CaF2-type PtGa2 by DFT (r2SCAN) -> ρ 10.63 g/cm^3, energy relative to competing phases -44 meV atom⁻¹, cohesive energy of the solid 4.40 eV/atom, electronic density of states at the Fermi level N(EF) 0.36 per eV per atom
LiMgPO4 (No. 63) by DFT (r2SCAN) -> bulk modulus B0 118 GPa